First-principles data

| Crystal | Space group | System | Method | Remark | ⁵⁷Fe hyperfine principal value of smallest magnitude [MHz] | Principal component of the ⁵⁷Fe hyperfine tensor (second largest in magnitude) [MHz] | ⁵⁷Fe hyperfine A-tensor principal value (largest in magnitude) [MHz] | Core polarisation contribution to the ⁵⁷Fe Fermi contact coupling [MHz] |
|---|---|---|---|---|---|---|---|---|
| wurtzite gallium mononitride | P6_3mc | Sc_Ga-Fe_Ga pair, charge 0, spin 5/2, about C1 symmetry, nucleus: Fe with 4 N at 1.94 to 1.97 Å, part of the defect and with the most spin | HSE06 | transition-metal guests' couplings missed their lab check; the orbital term is left out, and may be large | -15.1 | -15.3 | -15.5 | -27.2 |